Calculated properties

With LDA, we obtain for InBi in P4/nmm, tetragonal a near-Fermi-level density of states (DOS, window half-width ≈ 0.4 eV) of 0.337 states/eV per atom.